First-principles data

Crystal; Case; Theory; Remark; Isotropic part of the ¹³⁹La hyperfine tensor [MHz]; Lanthanum-139 axial hyperfine parameter b (with A∥ = a + 2b) [MHz]
hexagonal lanthanum oxide; O vacancy neighboring Y incorporated on the La sublattice, charge -1, spin 1/2, on the O site with 6 La at a mean 2.73 Å, about C1 symmetry, nucleus: La with 7 O at 2.37 to 2.91 Å, 3.73 Å from the atom with the most spin; PBEsol on HSE06 geometries; "this charge is never the stable one; the defect's images may have set the spin's place; the isotropic part lacks core polarization"; 0.94; 4.25